HSE run on PbHgS2 (Cm) finished: mean atomic volume = 29.7 Å^3/atom
r2SCAN+rVV10 run on Cd3HgSTe3 (P3m1) finished: mean atomic volume = 32.1 Å^3/atom
r²SCAN run on RhRuBa2Ge2 (P-4m2) (remark: doubtful: it relaxed to a cell whose proportions differ from the given one's by over 8%) finished: mean atomic volume = 29.3 Å^3/atom
PET-MAD-S 1.6 (machine-learned potential) run on Al3Ga3P4As2 (Pmm2) finished: mean atomic volume = 21.2 Å^3/atom